Computed values

Crystal  Symmetry  Functional  Average QTAIM atomic volume of K [Å3]  Average QTAIM atomic volume of Ag [Å3]  Average QTAIM atomic volume of Ti [Å3]  Average QTAIM atomic volume of S [Å3]
KAg3TiS4  P-43m  r2SCAN+rVV10  23.3  24.3  9.8  30.7